Computed values

| crystal | symmetry | functional | remark | result | experimental value |
|---|---|---|---|---|---|
| RbAgHg<sub>2</sub>Br<sub>6</sub> | C2/c, no. 15 | r2SCAN+rVV10 | - | electrons per atom (filled shells, Rb 4p) 6.0; band centre from the valence band top (filled shells, Rb 4p) -9.46 eV; electrons per atom (filled shells, Ag 4d) 9.9; band centre from the valence band top (filled shells, Ag 4d) -2.07 eV; electrons per atom (filled shells, Hg 5d) 10; band centre from the valence band top (filled shells, Hg 5d) -6.01 eV | - |
| Y<sub>3</sub>Ir<sub>2</sub>Sn<sub>3</sub> | Cmcm, no. 63 | r2SCAN meta-GGA | - | plasma frequency 2.93 eV; rms Fermi velocity 3.91 ×10⁵ m/s; resistivity times mean free path 24.2 ×10⁻¹⁶ Ω m²; lowest plasma frequency 2.27 eV; highest plasma frequency 3.80 eV; resistivity times mean free path along best axis 16.6 ×10⁻¹⁶ Ω m² | - |
| Y4CuSe2S | P2/m | r2SCAN meta-GGA | - | quadrupole coupling size (S) 1.89 MHz; highest NQR line (S) 1.04 MHz | - |
| V2RhPd | P4/mmm | r2SCAN meta-GGA | - | plasma frequency 5.46 eV; rms Fermi velocity 4.41 ×10⁵ m/s; resistivity times mean free path 8.03 ×10⁻¹⁶ Ω m²; lowest plasma frequency 4.89 eV; highest plasma frequency 6.44 eV; resistivity times mean free path along best axis 5.86 ×10⁻¹⁶ Ω m² | - |
| C<sub>10</sub>H<sub>8</sub>Cl<sub>2</sub>N<sub>2</sub>OSV | P-1, no. 2 | r2SCAN+rVV10 | - | energy above hull 263 meV/atom; cohesive energy 5.06 eV/atom; density 1.79 g/cm³ | - |
| Pu<sub>2</sub>ICl<sub>3</sub> | C2/m, no. 12 | r2SCAN+U | - | mean Bader basin volume (Pu) 25.1 Å³; mean Bader basin volume (I) 49.1 Å³; mean Bader basin volume (Cl) 32.7 Å³ | - |
| paradamite (Zn<sub>2</sub>(AsO<sub>4</sub>)(OH)) | - | r2SCAN shifted to the HSE06 gap | - | refractive index at long wavelengths 1.74; electronic permittivity 3.03; refractive index at 589 nm 1.76; birefringence at long wavelengths 0.032; birefringence at 589 nm 0.032; Abbe number 46 | refractive index 1.771 (paradamite, at 589 nm); Zn2(AsO4)(OH) (adamite, Pnnm): size of the birefringence 0.049 (at 589 nm) |
| CsCuO | Cmcm, no. 63 | r2SCAN+rVV10 | - | electron density of states mass 1.4 m_e; effective density of conduction states at 300 K 4.2e+19 per cm³; distance to the next conduction band 0.09 eV; hole mass 0.80 m_e; hole density of states mass 2.3 m_e; effective density of valence states at 300 K 8.5e+19 per cm³ | - |
| GeTaF<sub>7</sub> | P2<sub>1</sub>, no. 4 | r2SCAN with spin–orbit coupling | - | r2SCAN gap with the coupling 4.68 eV | - |
| Pt<sub>12</sub>ZnSn<sub>3</sub> | P4/mmm, no. 123 | r2SCAN meta-GGA | - | unscreened plasma energy of free electrons 2.23 eV; least unscreened plasma energy over polarisations 1.38 eV; lowest plasmon 22.43 eV; sunlight absorbed by an opaque piece 40 %; daylight through a 10 nm film 11 %; width of hyperbolic range 0.00 eV | - |
| Hf3RhPd2Al3 | P-62m | r2SCAN meta-GGA | - | calculated band gap 0.00 eV | - |
| Sn5Sb4As | I4/mmm | r2SCAN+rVV10 | metallic, and in good metals electrons carry most of the heat | bulk over shear modulus 1.83; longitudinal sound speed 3.94 km/s; transverse sound speed 2.22 km/s; mean sound speed 2.47 km/s; Debye temperature 243 K; minimum lattice thermal conductivity 0.51 W/(m K) | - |
| Na<sub>2</sub>Pb<sub>2</sub>O<sub>3</sub> | C2/m, no. 12 | r2SCAN+rVV10 shifted to the HSE06 gap | - | refractive index at 589 nm (at 22° from a) 2.28; refractive index at 589 nm (at 32° from c) 2.44; refractive index at 589 nm (along b) 2.47 | - |
| Ca3Ni4Al2 | C2/m | r2SCAN meta-GGA | - | absorption of a small sphere in water (400 to 700 nm) 23 μm²/μm³; absorption of a small sphere in water (700 to 1350 nm) 6.0 μm²/μm³ | - |
| ScMgPd<sub>6</sub> | P4/mmm, no. 123 | r2SCAN meta-GGA | - | shear modulus 49.4 GPa; Young's modulus 133 GPa; Poisson ratio 0.35; density 9.51 g/cm³; hydrostatic bulk modulus 150 GPa; universal anisotropy index 1.8 | - |
| Rb<sub>2</sub>BiAuCl<sub>6</sub> | P1, no. 1 | r2SCAN+rVV10 | - | energy of formation -1.48 eV per atom | - |